## adsorbate-free Ru (0001) facet, C atom (in C12H13Ru; bonded to H, 2 C and Ru; C-C 1.42 to 1.46 Å, C-Ru 2.39 Å; one of 6 alike) of reacted (benzene)(1,3-cyclohexadiene)ruthenium (split into C12H13Ru (on Ru) and H (on Ru)), θ = 0.99 nm⁻²
r²SCAN on r²SCAN+rVV10 geometries results
remark: other products may be lower
Bader charge of C (ground state): -0.14 e
Bader charge of C (with the core hole, counting its charge): -1.24 e
adsorbate's gain of Bader electrons with the core hole (which overstates the charge transfer): 0.81
range of the initial-state C 1s shifts over the like atoms (highest less lowest): 0.45 eV

## adsorbate-free W (110) facet, C atom (bonded to 3 H and Si; one of 5 alike) of intact adsorbed SiMe3(NHSiMe3), θ = 0.88 nm⁻²
r²SCAN on r²SCAN+rVV10 geometries results
remark: at best metastable, as a reacted form is lower; the hole is probably overscreened in this small cell; a charge-transfer final state, so the main line may lie higher
Bader charge of C (with the core hole, counting its charge): -1.39 e
adsorbate's gain of Bader electrons with the core hole (which overstates the charge transfer): 0.51

## unpassivated silicon (100) in the p(2×2) tilted-dimer structure, C atom (in C5O5W; bonded to O and W; one of 5 alike) of reacted W(CO)6 (split into C5O5W (on Si) and CO (on Si)), θ = 0.85 nm⁻²
r²SCAN on r²SCAN+rVV10 geometries results
remark: other products may be lower
Bader charge of C (ground state): 0.84 e
range of the initial-state C 1s shifts over the like atoms (highest less lowest): 0.51 eV

## α-cristobalite SiO₂(101) surface with 4.9 single silanol groups per nm², C atom (in C2H7HfO2; bonded to 3 H and O; one of 2 alike) of the adsorbed product of the step O-Hf(OMe)3* → O-HfH(OMe)2* + H2C=O (earlier: Hf(OMe)4 monomer binds at O-H and loses OMe as MeOH), θ = 0.61 nm⁻²
r²SCAN on r²SCAN+rVV10 geometries results
remark: the product may have lower forms
Bader charge of C (ground state): 0.57 e
Bader charge of C (with the core hole, counting its charge): -0.57 e
adsorbate's gain of Bader electrons with the core hole (which overstates the charge transfer): 0.11
range of the initial-state C 1s shifts over the like atoms (highest less lowest): 0.22 eV

## Ir(111), with a quarter layer of O in fcc hollows (2×2), C atom (in CH3; bonded to 3 H, and to O of the surface) of reacted AlMe2(OiPr) (split into C4H10AlO (on Ir and O) and CH3 (on O)), coverage 0.98 per nm²
r²SCAN on r²SCAN+rVV10 geometries results
remark: other products may be lower
Bader charge of C (ground state): 0.47 e
Bader charge of C (with the core hole, counting its charge): -0.60 e
adsorbate's gain of Bader electrons with the core hole (which overstates the charge transfer): 0.83

## gaseous acetonitrile (MeCN), C atom (bonded to N and C), isolated gas-phase molecule
r²SCAN on r²SCAN+rVV10 geometries results
Bader charge of C (ground state): 0.89 e
Bader charge of C (with the core hole, counting its charge): -0.32 e

## (010) β-Ga₂O₃ hydroxylated to 5.8 bridging and 5.8 terminal OH/nm², C atom (in C2H5S; bonded to 3 H and C) of the adsorbed product of the step OH* + EtSH → SEt* + H2O, θ = 0.73 nm⁻²
r²SCAN on r²SCAN+rVV10 geometries results
remark: the product may have lower forms
Bader charge of C (ground state): 0.01 e
Bader charge of C (with the core hole, counting its charge): -1.10 e
adsorbate's gain of Bader electrons with the core hole (which overstates the charge transfer): 0.13

## adsorbate-free Pt (111) facet, C atom (in C10H9Ru; bonded to H, 2 C and Ru; one of 9 alike) of the adsorbed product of the step RuCp2 → C10H9Ru* + H* (RuCp2 dissociates at a C-H bond of a ring), θ = 0.94 nm⁻²
r²SCAN on r²SCAN+rVV10 geometries results
remark: the program warned about the relaxation's electronic state; the product may have lower forms
Bader charge of C (ground state): -0.07 e
range of the initial-state C 1s shifts over the like atoms (highest less lowest): 0.59 eV

## bare α-Al2O3(0001), C atom (bonded to 4 F) of intact adsorbed CF4, coverage 0.73 per nm²
r²SCAN on r²SCAN+rVV10 geometries results
remark: less sure, as electrons probably drifted into a level that the hole pulls down
Bader charge of C (with the core hole, counting its charge): 1.50 e
adsorbate's gain of Bader electrons with the core hole (which overstates the charge transfer): 0.21

## hydroxylated bixbyite In2O3(111), with 3.4 bridging OH per nm², C atom (in C9H24HfN3; bonded to 2 H, N and C; one of 3 alike) of the adsorbed product of the step O-H* + Hf(NEtMe)4 → O-Hf(NEtMe)3* + HNEtMe, coverage 0.56 per nm²
r²SCAN on r²SCAN+rVV10 geometries results
remark: the product may have lower forms
Bader charge of C (ground state): 0.34 e
Bader charge of C (with the core hole, counting its charge): -0.75 e
adsorbate's gain of Bader electrons with the core hole (which overstates the charge transfer): 0.18
range of the initial-state C 1s shifts over the like atoms (highest less lowest): 0.40 eV

## monoclinic ZrO2 (P21/c), C on O's site next to Ge on Zr's site, charge -2, on the O site with 4 Zr at 2.15 to 2.27 Å, atom: C with 1 Ge at 1.90 Å and 3 Zr at 2.24 to 2.31 Å, part of the defect
DFT-r2SCAN results
Bader charge of C (ground state): -1.63 e

## adsorbate-free Mo (110) facet, C atom (in C2H5Zn; bonded to 2 H, C and Zn) of the adsorbed product of the step ZnEt2 → ZnEt* + Et*, θ = 0.89 nm⁻²
r²SCAN on r²SCAN+rVV10 geometries results
remark: the product may have lower forms; a charge-transfer final state, so the main line may lie higher
Bader charge of C (with the core hole, counting its charge): -1.13 e
adsorbate's gain of Bader electrons with the core hole (which overstates the charge transfer): 0.70